Calculated properties

ωB97M-V//ωB97X-D3(BJ) run on the gas-phase dissociative ionization e⁻ + GaMe(iPr) → Ga(iPr)⁺ + CH3 + 2 e⁻ (remark: not checked against measurements) finished: thermodynamic threshold (T = 0 K) = 8.46 eV
CCSD(T)//ωB97X-D3(BJ) run on AuF⁻ + F dissociation channel of electron attachment to an isolated AuF2 molecule (remark: not checked against measurements; includes a large, rough spin-orbit shift) finished: thermodynamic threshold (T = 0 K) = 0.65 eV
r2SCAN-D4//ωB97X-D3(BJ) run on gas-phase dissociative electron attachment e⁻ + AlH2(iPr) → AlH2⁻ + iPr (remark: not checked against measurements) finished: thermodynamic threshold (T = 0 K) = 1.75 eV
PBE0-D3(BJ)//ωB97X-D3(BJ) run on gas-phase dissociative electron attachment e⁻ + Al(tBu)3 → Al(tBu)2⁻ + tBu (remark: not checked against measurements) finished: thermodynamic threshold (T = 0 K) = 1.61 eV
ωB97M-V//ωB97X-D3(BJ) run on electron-attachment-induced cleavage of vapor-phase GeOF into neutral GeF and the atomic oxygen anion (remark: not checked against measurements) finished: thermodynamic threshold (T = 0 K) = 2.47 eV
PBE0-D3(BJ)//ωB97X-D3(BJ) run on gas-phase electron-impact dissociative ionization MoH4 + e⁻ → MoH3⁺ (rearranged) + H + 2e⁻ (remark: not checked against measurements) finished: thermodynamic threshold (T = 0 K) = 9.89 eV
B2GP-PLYP-D3(BJ)//ωB97X-D3(BJ) run on gas-phase dissociative ionization e⁻ + SiH2(iBu) → SiH(iBu)⁺ + H + 2 e⁻ (remark: not checked against measurements) finished: thermodynamic threshold (T = 0 K) = 10.59 eV
ωB97M-V//ωB97X-D3(BJ) run on the gas-phase dissociative ionization e⁻ + TaCl3(OEt) → TaCl3 + OEt⁺ (rearranged) + 2 e⁻ (remark: not checked against measurements; a ground state's spin is unsure; spin-contaminated) finished: thermodynamic threshold (T = 0 K) = 10.69 eV
PBE0-D3(BJ)//ωB97X-D3(BJ) run on WF2⁺ + O + 2e⁻ channel in electron ionization of gaseous WOF2 (remark: not checked against measurements) finished: thermodynamic threshold (T = 0 K) = 15.76 eV
B2GP-PLYP-D3(BJ)//ωB97X-D3(BJ) run on RuFCl⁻ + F dissociation channel of electron attachment to an isolated RuF2Cl molecule (remark: not checked against measurements) finished: thermodynamic threshold (T = 0 K) = 1.00 eV
CCSD(T)//ωB97X-D3(BJ) run on gas-phase DEA pathway from Os(OH)3 to the fragment anion OH⁻ and its neutral counterpart Os(OH)2 (remark: not checked against measurements; includes a large, rough spin-orbit shift; a ground state's spin is unsure) finished: thermodynamic threshold (T = 0 K) = 1.67 eV
r2SCAN-D4//ωB97X-D3(BJ) run on the gas-phase ion-pair formation e⁻ + Si(tBu)Cl2 → Si(tBu)Cl⁺ + Cl⁻ + e⁻ (remark: not checked against measurements) finished: thermodynamic threshold (T = 0 K) = 7.90 eV
B2GP-PLYP-D3(BJ)//ωB97X-D3(BJ) run on gas-phase dissociative electron attachment e⁻ + Al(OEt) → Al + OEt⁻ (remark: not checked against measurements) finished: thermodynamic threshold (T = 0 K) = 3.43 eV
B2GP-PLYP-D3(BJ)//ωB97X-D3(BJ) run on electron-induced heterolytic cleavage GeCl(NH2) → Ge(NH2)⁺ + Cl⁻ in the gas phase (remark: not checked against measurements) finished: thermodynamic threshold (T = 0 K) = 7.45 eV
r2SCAN-D4//ωB97X-D3(BJ) run on the gas-phase dissociative electron attachment e⁻ + TeEtF → TeF⁻ + C2H5 (remark: not checked against measurements) finished: thermodynamic threshold (T = 0 K) = -0.02 eV
r2SCAN-D4//ωB97X-D3(BJ) run on formation of the weakly bound complex SnH2⁺ plus free AsH3 and 2 outgoing electrons by electron impact on gas-phase SnH2(AsH3) (remark: not checked against measurements) finished: thermodynamic threshold (T = 0 K) = 8.40 eV
B2GP-PLYP-D3(BJ)//ωB97X-D3(BJ) run on the gas-phase ion-pair formation e⁻ + Si(OH)3(OMe) → Si(OH)3⁺ + OCH3⁻ + e⁻ (remark: not checked against measurements) finished: thermodynamic threshold (T = 0 K) = 10.48 eV
B2GP-PLYP-D3(BJ)//ωB97X-D3(BJ) run on V(SiH3)Cl2⁻ + Cl dissociation channel of electron attachment to an isolated V(SiH3)Cl3 molecule (remark: not checked against measurements; spin-contaminated) finished: thermodynamic threshold (T = 0 K) = 0.66 eV
ωB97M-V//ωB97X-D3(BJ) run on the gas-phase dissociative electron attachment e⁻ + NbO(OH)2 → Nb(OH)2⁻ + O (remark: not checked against measurements) finished: thermodynamic threshold (T = 0 K) = 6.69 eV
ωB97M-V//ωB97X-D3(BJ) run on the gas-phase ion-pair formation e⁻ + PbI4 → PbI3⁺ (rearranged) + I⁻ + e⁻ (remark: not checked against measurements) finished: thermodynamic threshold (T = 0 K) = 6.34 eV
B2GP-PLYP-D3(BJ)//ωB97X-D3(BJ) run on the gas-phase dissociative ionization e⁻ + ClO3F → ClO3⁺ + F + 2 e⁻ (remark: not checked against measurements) finished: thermodynamic threshold (T = 0 K) = 13.52 eV
r2SCAN-D4//ωB97X-D3(BJ) run on electron-attachment-induced cleavage of vapor-phase SiHCl3 into neutral SiHCl2 and the atomic chlorine anion (remark: not checked against measurements) finished: thermodynamic threshold (T = 0 K) = 1.03 eV
ωB97M-V//ωB97X-D3(BJ) run on gas-phase dissociative electron attachment e⁻ + SnMe3(acac) → SnMe2(acac)⁻ (rearranged) + CH3, acac: acetylacetonato (remark: not checked against measurements) finished: thermodynamic threshold (T = 0 K) = 0.63 eV
r2SCAN-D4//ωB97X-D3(BJ) run on the gas-phase dissociative electron attachment e⁻ + SnH3 → SnH2⁻ + H (remark: not checked against measurements) finished: thermodynamic threshold (T = 0 K) = 0.81 eV
ωB97M-V//ωB97X-D3(BJ) run on PtOF⁻ + F dissociation channel of electron attachment to an isolated PtOF2 molecule (remark: not checked against measurements) finished: thermodynamic threshold (T = 0 K) = -0.95 eV
B2GP-PLYP-D3(BJ)//ωB97X-D3(BJ) run on the gas-phase dissociative ionization e⁻ + LaCl2(SH) → LaCl(SH)⁺ + Cl + 2 e⁻ (remark: not checked against measurements) finished: thermodynamic threshold (T = 0 K) = 11.01 eV
r2SCAN-D4//ωB97X-D3(BJ) run on electron-induced heterolytic cleavage PtI2 → PtI⁺ + I⁻ in the gas phase (remark: not checked against measurements) finished: thermodynamic threshold (T = 0 K) = 8.72 eV
r2SCAN-D4//ωB97X-D3(BJ) run on the gas-phase ion-pair formation e⁻ + AlHCl2 → AlHCl⁺ + Cl⁻ + e⁻ (remark: not checked against measurements) finished: thermodynamic threshold (T = 0 K) = 8.98 eV
ωB97M-V//ωB97X-D3(BJ) run on the gas-phase dissociative electron attachment e⁻ + IrCp(CO)(N2) → IrCp(CO)⁻ + N2 (remark: not checked against measurements) finished: thermodynamic threshold (T = 0 K) = -0.25 eV
r2SCAN-D4//ωB97X-D3(BJ) run on LuO⁻ + Cl dissociation channel of electron attachment to an isolated LuOCl molecule (remark: not checked against measurements) finished: thermodynamic threshold (T = 0 K) = 3.12 eV
ωB97M-V//ωB97X-D3(BJ) run on CFI⁻ + Cl dissociation channel of electron attachment to an isolated CFClI molecule (remark: not checked against measurements) finished: thermodynamic threshold (T = 0 K) = 1.13 eV
PBE0-D3(BJ)//ωB97X-D3(BJ) run on gas-phase dissociative electron attachment e⁻ + InMe(OSiMe3) → In(OSiMe3)⁻ + CH3 (remark: not checked against measurements) finished: thermodynamic threshold (T = 0 K) = 0.26 eV